Simulation summary

Q: What does rSCAN give for Al2BP2As (I-4m2, tetragonal)?
A: The harmonic mean of the directional hole effective masses is 0.300 m0.

Task: estimate the HSE06 result for TlLi2ICl2 (I-42m, tetragonal).
Answer: harmonic mean of the directional hole effective masses 1.144 m0 and energy of mixing ΔE_mix (reference states: Li2TlI3 and Li2TlCl3, both in space group P-4m2) -3.050 meV/atom

Task: estimate the LDA result for AlGaSb2 (I-42d, tetragonal).
Answer: harmonic mean of the directional hole effective masses 0.093 m0

Q: What does r2SCAN give for Cs2LiAgBr3Cl (P4mm)?
A: The harmonic mean of the directional hole effective masses is 1.092 m0 and the median optical transition energy is 9.105 eV.